DFT results

Within rev-vdW-DF2, galena (PbS) is found to have a TO phonon at Γ of 66.5 cm⁻¹. In the lab, it shows a zone-centre TO phonon of 8.1 meV (rock salt, 4 K). Within DFT-PBEsol, zinc-blende GaN [F-43m] is found to have a TO phonon at Γ of 537 cm⁻¹. As measured, it has a zone-centre TO phonon of 558 cm⁻¹ (zincblende, 300 K, Raman scattering). griceite (LiF) was studied in PBE+D3, where its TO phonon at Γ equals 309 cm⁻¹. In experiments on it, the zone-centre TO phonon is 308 cm⁻¹ (300 K, absorption spectra). RbClO3 [R3m] was studied in RPBE (remark: it relaxed far from the starting structure; the highest polar mode's), where its TO phonon at Γ equals 896 cm⁻¹. Within DFT-r2SCAN, sellaite (MgF$_{2}$) (remark: the highest polar mode's) is found to have a TO phonon at Γ of 462 cm⁻¹. Bi$_{2}$Mo$_{2}$O$_{9}$ (bismuth molybdenum oxide) [P2$_{1}$/c, No. 14] was studied in revPBE (remark: the highest polar mode's), where its TO phonon at Γ equals 913 cm⁻¹. rock-salt CaS [Fm-3m] was studied in r2SCAN+D4, where its TO phonon at Γ equals 233 cm⁻¹. As measured, it has a zone-centre TO phonon of 229 cm⁻¹. Within r2SCAN+D3, orthorhombic Sb2Se3 [Pnma] (remark: the highest polar mode's) is found to have a TO phonon at Γ of 232 cm⁻¹.